When D in Rh with 1000 ppm Ir at 175 °C is calculated with PBE, the migration barrier is 0.457 eV and the trap's binding energy is -0.0123 eV.
When hydrogen at 25 °C in palladium with 1000 vacancies per million lattice sites is calculated with VASP (PBEsol), the migration barrier is 0.318 eV, the trap's binding energy is 0.182 eV, the log10 of the apparent Sieverts' constant in mol/(m³ Pa^½) is 5.92 and the log10 of the permeability in mol/(m s Pa^½) is -6.898.
When hydrogen at 475 °C in tungsten with 5 vacancies per million lattice sites is calculated with PBE, the migration barrier is 0.159 eV and the trap's binding energy is 1.29 eV.